Simulation summary

Ta3W (space group Cmcm, #63)
functional: r2SCAN
elastic stiffness constant C44: 70.0 GPa
elastic stiffness constant C55: 81.8 GPa
elastic stiffness constant C66: 68.2 GPa

Li4YNp3S8 (space group R-3m)
functional: r2SCAN shifted to the HSE06 gap
theoretical absorption onset energy minus bandgap: 0.07 eV
photon energy at which the direct absorption coefficient reaches 10 μm⁻¹: 1.70 eV
coefficient of direct absorption for 589 nm light: 25 per μm
maximum theoretical PV efficiency for a 0.5-micrometer-thick absorber (direct absorption only): 28.6 %